Computed values

Formula	Symmetry	System	Functional	Remark	Calculated band gap [eV]
monoclinic CsPdBr3	C2/m	+4.5% isotropic strain within the (100) plane	r²SCAN+D3(BJ)-ATM	-	1.46
rhombohedral rubidium hexafluorotungstate(V)	R-3	lattice parameters set to RbCrF6 values	r2SCAN meta-GGA	doubtful: the cells may be in different spin or electronic states, so their differences needn't come from the stated change	0.00
Sn2Ge3	R-3m	-	DFT-LDA	-	0.00
orthorhombic NbMo2CN2	Amm2	-	HSE06 hybrid DFT	-	0.00